Calculated properties

Task: estimate the r2SCAN result for ordered Mg0.5Zn0.5O [I4_1/amd] (-0.8% uniaxial strain along [001]).
Answer: energy relative to the unstrained structure 0.432 meV/atom and uniaxial stress (+ tensile, − compressive) -1.494 GPa

Task: estimate the PBEsol result for Mg2SiO4 [P-3m1] (+3% biaxial strain in the (0001) plane, other dimensions held).
Answer: energy relative to the unstrained structure 13.79 meV/atom and half-trace of the in-plane stress tensor (compression negative) 6.540 GPa

Q: What does r2SCAN+rVV10+SOC give for ordered In0.5Ga0.5P0.25As0.75 [P3m1] (+3.6% uniaxial strain along [0001])?
A: The energy relative to the unstrained structure is 12.59 meV/atom and the uniaxial stress (+ tensile, − compressive) is 4.496 GPa.

Task: estimate the PET-MAD-S 1.6 (machine-learned potential) result for SnZnCu2Se3Te [Cm] (-1.2% biaxial strain in the (001) plane).
Answer: energy relative to the unstrained structure 1.428 meV/atom and half-trace of the in-plane stress tensor (compression negative) -0.803 GPa

Q: What does SevenNet-0+D3(BJ) (machine-learned potential) give for Sr2Ba2P2O [I4/mmm] (-1% biaxial strain in the (001) plane)?
A: The energy relative to the unstrained structure is 1.807 meV/atom and the half-trace of the in-plane stress tensor (compression negative) is -1.067 GPa.

Task: estimate the SevenNet-0 (machine-learned potential) result for C11b MoGe2 (+1.6% uniaxial strain along [001], other dimensions held).
Answer: energy relative to the unstrained structure 2.963 meV/atom and uniaxial stress (+ tensile, − compressive) 3.664 GPa

Q: What does PBEsol+D3 give for ordered Cd0.6Hg0.4S [R3m] (-2% uniaxial strain along [0001])?
A: The energy relative to the unstrained structure is 1.686 meV/atom and the uniaxial stress (+ tensile, − compressive) is -1.076 GPa.

Task: estimate the rVV10 result for Bi3S3O2 [I4/mmm] (+1.6% biaxial strain in the (001) plane).
Answer: energy relative to the unstrained structure 5.809 meV/atom and half-trace of the in-plane stress tensor (compression negative) 2.640 GPa

Task: estimate the LAK result for ordered MgSe0.5Te0.5 [R-3m] (+1% uniaxial strain along [1-100], other dimensions held).
Answer: energy relative to the unstrained structure 0.760 meV/atom and uniaxial stress (+ tensile, − compressive) 1.036 GPa

Task: estimate the BEEF-vdW result for ordered Ga0.75Al0.25P [P-4m2] (+0.75% biaxial strain in the (001) plane).
Answer: energy relative to the unstrained structure 0.885 meV/atom and half-trace of the in-plane stress tensor (compression negative) 0.958 GPa

Task: estimate the LDA result for palmierite-type Ba3Nb2O8 [R-3m] (-1% biaxial strain in the (10-10) plane).
Answer: energy relative to the unstrained structure 1.693 meV/atom and half-trace of the in-plane stress tensor (compression negative) -1.717 GPa

Task: estimate the PBEsol result for kesterite Cu2ZnSnSe4 [I-4] (+1% biaxial strain in the (001) plane).
Answer: energy relative to the unstrained structure 0.995 meV/atom and half-trace of the in-plane stress tensor (compression negative) 0.705 GPa

Task: estimate the PBEsol+D3(BJ) result for ordered In0.5Al0.5P0.5Sb0.5 [Pmm2] (-1% biaxial strain in the (001) plane).
Answer: energy relative to the unstrained structure 1.464 meV/atom and half-trace of the in-plane stress tensor (compression negative) -0.888 GPa

Q: What does MACE-MPA-0 (machine-learned potential) give for ordered Cs0.5K0.5InPb [P4mm] (+1.12% shear strain between [100] and [001])?
A: The energy relative to the unstrained structure is 0.096 meV/atom and the shear stress τ is 0.073 GPa.

Q: What does LDA give for NbKO3 [P4mm] (-3% uniaxial strain along [001]) (remark: doubtful)?
A: The energy relative to the unstrained structure is 9.924 meV/atom and the uniaxial stress (+ tensile, − compressive) is -10.09 GPa.

Task: estimate the PBEsol result for ordered Ga0.5Al0.5BN2 [Pm] (-1.5% biaxial strain in the (010) plane).
Answer: energy relative to the unstrained structure 8.006 meV/atom and half-trace of the in-plane stress tensor (compression negative) -10.48 GPa

Q: What does r2SCAN give for BeCdSi2As4 [I-4] (-0.75% uniaxial strain along [001])?
A: The energy relative to the unstrained structure is 0.308 meV/atom and the uniaxial stress (+ tensile, − compressive) is -0.613 GPa.

Q: What does LDA give for zinc-blende CdSe (-1.5% uniaxial strain along [110])?
A: The energy relative to the unstrained structure is 0.917 meV/atom and the uniaxial stress (+ tensile, − compressive) is -0.713 GPa.

Q: What does r2SCAN give for CuAu-ordered Ga0.5Al0.5N [P-4m2] (+3.38% shear strain between [100] and [001])?
A: The energy relative to the unstrained structure is 6.821 meV/atom and the shear stress τ is 5.904 GPa.

Q: What does PBEsol+D3(BJ) give for β-BeO (-1.2% biaxial strain in the (100) plane)?
A: The energy relative to the unstrained structure is 2.727 meV/atom and the half-trace of the in-plane stress tensor (compression negative) is -5.117 GPa.

Task: estimate the PBEsol result for SnCuZr [P6_3mc] (+1.5% biaxial strain in the (0001) plane).
Answer: energy relative to the unstrained structure 5.687 meV/atom and half-trace of the in-plane stress tensor (compression negative) 3.409 GPa

Task: estimate the r2SCAN+D3(BJ)+SOC result for stannite-type SnCdCu2Se4 (+1.5% uniaxial strain along [001]).
Answer: energy relative to the unstrained structure 0.619 meV/atom and uniaxial stress (+ tensile, − compressive) 0.561 GPa

Task: estimate the PBEsol result for Zn4BeS3Te2 [R3m] (+2% biaxial strain in the (10-10) plane, other dimensions held).
Answer: energy relative to the unstrained structure 8.011 meV/atom and half-trace of the in-plane stress tensor (compression negative) 2.845 GPa

Q: What does r2SCAN give for ordered Hg0.2Zn0.8Se0.2Te0.8 [Cm] (+1.5% biaxial strain in the (001) plane)?
A: The energy relative to the unstrained structure is 2.641 meV/atom and the half-trace of the in-plane stress tensor (compression negative) is 0.974 GPa.

Q: What does r2SCAN give for NaCl-type BaTe (+0.75% biaxial strain in the (001) plane)?
A: The energy relative to the unstrained structure is 1.028 meV/atom and the half-trace of the in-plane stress tensor (compression negative) is 0.570 GPa.

Q: What does HSE06 give for Al5As2Sb3 [R-3m] (-3% biaxial strain in the (11-20) plane) (remark: doubtful)?
A: The energy relative to the unstrained structure is 13.98 meV/atom.

Task: estimate the SevenNet-0 (machine-learned potential) result for SnSi2 [P3m1] (+3.6% biaxial strain in the (0001) plane, other dimensions held).
Answer: energy relative to the unstrained structure 23.92 meV/atom and half-trace of the in-plane stress tensor (compression negative) 3.930 GPa

Task: estimate the PET-MAD-S 1.6 (machine-learned potential) result for t-HfO2 (+3.6% shear strain between [001] and [110]).
Answer: energy relative to the unstrained structure 0.822 meV/atom and shear stress τ 0.645 GPa

Task: estimate the rev-vdW-DF2 result for RhAg2CsF6 [R-3] (+0.8% uniaxial strain along [11-20]).
Answer: energy relative to the unstrained structure 0.160 meV/atom and uniaxial stress (+ tensile, − compressive) 0.320 GPa

Q: What does LAK give for Ra2NaO6Br [Fm-3m] (-0.5% biaxial strain in the (001) plane)?
A: The energy relative to the unstrained structure is 0.452 meV/atom and the half-trace of the in-plane stress tensor (compression negative) is -0.719 GPa.

Task: estimate the LDA result for Cu2SiS3 [Imm2] (-0.75% biaxial strain in the (010) plane).
Answer: energy relative to the unstrained structure 1.175 meV/atom and half-trace of the in-plane stress tensor (compression negative) -1.351 GPa

Task: estimate the LDA result for BiTeS [C2/m] (+3.6% uniaxial strain along [010], other dimensions held) (remark: doubtful).
Answer: energy relative to the unstrained structure 6.881 meV/atom